First-principles data

[MACE-MPA-0 (machine-learned potential)] Zr-Zn compound ZrZn3 (Pm-3m): bulk modulus = 113 GPa